compound & symmetry & case & functional & result & expt. \\
\hline
ordered NbMoSe$_{2.5}$S$_{0.5}$ & Pm & - & GFN1-xTB (tight binding) & density of states within about 0.4 eV of the Fermi energy 0.576 states/eV per atom; Voigt–Reuss–Hill shear modulus 39.64 GPa; VRH Young's modulus 98.84 GPa; highest Gamma-point phonon wavenumber of the calculated cell 272.5 cm-1; enthalpy of mixing ΔH$_{mix}$ from the P21/m end members NbMoSe$_{3}$ and NbMoS$_{3}$ -2.164 meV atom⁻¹; Poisson's ratio (Voigt–Reuss–Hill average) 0.247 & - \\
ordered Ge$_{0.25}$Si$_{0.75}$O$_{2}$ & C2 & neutral vacancy on the silicon sublattice (V$_{Si}$) (site 2 of 2), supercell size: 24 atoms & LDA & net spin magnetisation per cell 4 Bohr magnetons; maximum local spin moment 0.599 Bohr magnetons & - \\
Mo$_{5}$W(100) surface & C2/m & film 3.8 angstroms in thickness & PBEsol & γ$_{surf}$ 3.27 J/m^2 & - \\
GaInO$_{3}$ & R3c & - & r2SCAN & theoretical width of the largest electronic gap close to E$_{F}$ 2.440 eV; theoretical energy of the lowest unoccupied state relative to the highest occupied state 2.440 eV & GaInO3 (β-Ga2O3 type, C2/m): band gap 3.3 eV (approximate) \\